Calculated properties

formula  symmetry  functional  remark  mixing energy relative to TiRu2NiAl2 and TiRu2NiSi2 in the P4mm structure [meV per atom]
Ti2Ru4Ni2AlSi3  I4mm, No. 107  PET-OMat-S (machine-learned potential)  doubtful: the cell and its end members may not have kept one structure  -23.09